First-principles data

Calculations on CaSrSi (space group F-43m, cubic) with HSE06 yield a bulk modulus B_0 of 35 GPa.
Calculations on GaCsPH (space group P3m1, trigonal) with PBEsol+D3(BJ)+SOC yield a calculated bandgap energy of 1.28 eV.